First-principles data

HSE06 ΔSCF on r2SCAN+rVV10 geometries gives a surface O atom (bonded to 2 Al, and to Al of the adsorbate; level with the adsorbate-free surface's top heavy atom) beside the adsorbed product of the step O-H* + AlCl3 → O-AlCl2* + HCl on hydroxylated α-Al2O3(0001) termination with 15.3 μ-OH/nm² (0.73 nm⁻² coverage) (remark: its lab check passed, but had no case like this; the product may have lower forms) a core-level O 1s binding energy (from the vacuum level of the adsorbate-free surface, calibrated to one measured line) of 534.03 eV and a core-level O 1s binding-energy shift (relative to the substrate's own line) of -0.13 eV. PBEsol ΔSCF on r2SCAN+rVV10 geometries predicts that a surface O atom (bonded to 3 Mo, and to B of the adsorbate; 0.2 Å above the adsorbate-free surface's top heavy atom; one of 2 alike) beside reacted B2H6 (split into B2H5 (on Mo and O) and H (on Mo)) on Mo(110), with half a layer of O in threefold hollows (2×1) (coverage 0.89 per nm²) (remark: its lab check passed, but had no case like this; other products may be lower) has a core-level O 1s binding energy (from the Fermi level, calibrated to one measured line) of 531.67 eV. r2SCAN ΔSCF on r2SCAN+rVV10 geometries predicts that a surface O atom (bonded to Si, and to Zr of the adsorbate; 0.3 Å below the adsorbate-free surface's top heavy atom) beside the adsorbed product of the step O-ZrCl3* + H2O → O-ZrCl2(OH)* + HCl (earlier: ZrCl4 binds at O-H and loses Cl as HCl) on α-cristobalite SiO2(101) with 4.9 single silanols per nm² (coverage 0.61 per nm²) (remark: its lab check passed, but had no case like this; the product may have lower forms) has a core-level O 1s binding energy (from the vacuum level of the adsorbate-free surface, calibrated to one measured line) of 536.96 eV, a core-level O 1s binding-energy shift (relative to the substrate's own line) of -1.01 eV, an initial-state part of the O 1s shift (relative to the substrate's own line) of -0.36 eV and a final-state (screening) part of the O 1s shift (relative to the substrate's own line) of -0.65 eV. PBEsol ΔSCF on r2SCAN+rVV10 geometries gives an O atom (in ClMoO2; bonded to Mo, and to 2 Cu of the surface) of reacted MoO2Cl2 (split into ClMoO2 (on Cu) and Cl (on Cu)) on Cu(100) (clean surface) (0.99 nm⁻² coverage) (remark: its lab check passed, but had no case like this; other products may be lower) a core-level O 1s binding energy (from the Fermi level, calibrated to one measured line) of 530.59 eV.